Computed values

## rhombohedral Sn3Ge4Si3 [R3m], under +1.8% shear between [1-100] and [0001]
PET-OMat-S (machine-learned potential) results
E_strain: 0.832 meV/atom
shear stress: 0.561 GPa

## WSSe [P-3m1], -0.75% uniaxial strain along [11-20]
CHGNet 0.3.0+D3(BJ) (machine-learned potential) results
E_strain: 0.250 meV/atom
tension-positive uniaxial stress: -0.609 GPa

## monoclinic InScY2N4 [C2/m], +2% biaxial strain parallel to (100)
PET-MAD-S 1.6 (machine-learned potential) results
E_strain: 12.23 meV/atom
half-trace of the in-plane stress tensor (compression negative): 7.148 GPa

## rhombohedral Cu7Mo6 [R-3m], +1% biaxial strain parallel to (0001)
MACE-MPA-0 (machine-learned potential) results
E_strain: 3.364 meV/atom
half-trace of the in-plane stress tensor (compression negative): 3.933 GPa